DFT results

When Mg₆PtO₈ (magnesium platinum oxide) (Cmmm, #65) is calculated with r2SCAN meta-GGA, the energy of formation is -2.48 eV/atom. We ran r2SCAN meta-GGA on Li₃Mn₅N₈ (lithium manganese nitride) (R3̄m, #166) and found that its net moment is 0.88 μB/atom.